ordered Zr0.875Ti0.125O2 [P1] | HSEsol | calculated E_g^SOC: 4.82 eV | mass density: 5.99 g/cc | formation energy ΔE_cp relative to the most competing phases: 37 meV per atom
PbGa8Si7O28 [P1] | HSE06 | calculated E_g^SOC: 4.29 eV
Mg8Zn7GeSi16As32 [I-4] | HSEsol | calculated E_g^SOC: 0.39 eV | mass density: 4.17 g/cc | formation energy ΔE_cp relative to the most competing phases: 38 meV per atom
Sr11GeV24O72 [Pm] | HSE06 | calculated E_g^SOC: 2.81 eV
MgHg3Cd8S12 [P1] | HSEsol | calculated E_g^SOC: 1.70 eV | mass density: 5.40 g/cc | formation energy ΔE_cp relative to the most competing phases: 8 meV per atom
Al31BSb16P16 [C2] | HSEsol | calculated E_g^SOC: 1.56 eV | mass density: 3.60 g/cc | formation energy ΔE_cp relative to the most competing phases: 60 meV per atom
NaLi15Ta16O48 [P-1] | r²SCANh | calculated E_g^SOC: 4.70 eV | mass density: 7.04 g/cc | formation energy ΔE_cp relative to the most competing phases: 107 meV per atom
Zn15BeTa8N24 [P1] | r²SCANh | calculated E_g^SOC: 3.44 eV | mass density: 7.75 g/cc | formation energy ΔE_cp relative to the most competing phases: 13 meV per atom
La20Ag3CuS32 [I-4] | r²SCANh | calculated E_g^SOC: 1.98 eV | mass density: 5.25 g/cc | formation energy ΔE_cp relative to the most competing phases: 43 meV per atom
Ag7Cd16InGa8S32 [Cm] | r²SCANh | calculated E_g^SOC: 1.40 eV | mass density: 4.67 g/cc | formation energy ΔE_cp relative to the most competing phases: 22 meV per atom
Zn12Mo11SeO48 [C2] | r²SCANh | calculated E_g^SOC: 3.33 eV | mass density: 5.77 g/cc | formation energy ΔE_cp relative to the most competing phases: 17 meV per atom
Ag4AlIr3(SO4)8 [C2/m] | HSE06 | calculated E_g^SOC: 3.66 eV | mass density: 4.77 g/cc | formation energy ΔE_cp relative to the most competing phases: 3 meV per atom
Ag4Ta7(PF6)F42 [P1] | HSE06 | calculated E_g^SOC: 3.06 eV
GaSb15Br48 [Cm] | HSE06+D3 | calculated E_g^SOC: 3.27 eV | mass density: 4.62 g/cc | formation energy ΔE_cp relative to the most competing phases: 13 meV per atom
(NO2)8BiSb7F48 [Immm] | HSE06 | calculated E_g^SOC: 5.30 eV
Ag12Al11AsSe12S12 [P1] | r²SCANh | calculated E_g^SOC: 2.32 eV | mass density: 4.50 g/cc | formation energy ΔE_cp relative to the most competing phases: 34 meV per atom
FeSn16(BF4)7F28 [Cm] | HSE06 | calculated E_g^SOC: 2.98 eV
SrMg17Zn18Se18S18 [P3m1] | r²SCANh | calculated E_g^SOC: 3.03 eV | mass density: 3.68 g/cc | formation energy ΔE_cp relative to the most competing phases: 39 meV per atom
Sr12Lu23SbO48 [Cm] | HSE06 | calculated E_g^SOC: 3.25 eV
Sc16Ge15SiO56 [R-3m] | HSE06 | calculated E_g^SOC: 5.57 eV
LuGa7Al8As8P8 [P1] | r²SCANh | calculated E_g^SOC: 2.20 eV | mass density: 4.07 g/cc | formation energy ΔE_cp relative to the most competing phases: 83 meV per atom
LiAg7Ga8O16 [P1] | r²SCANh | calculated E_g^SOC: 1.64 eV | mass density: 6.17 g/cc | formation energy ΔE_cp relative to the most competing phases: 75 meV per atom
Mg15ZnSn16O48 [R3] | r²SCANh | calculated E_g^SOC: 4.29 eV | mass density: 5.75 g/cc | formation energy ΔE_cp relative to the most competing phases: 15 meV per atom
ordered Sn0.9375Si0.0625O2 [Fmmm] | r²SCANh | calculated E_g^SOC: 2.84 eV | mass density: 6.88 g/cc | formation energy ΔE_cp relative to the most competing phases: 36 meV per atom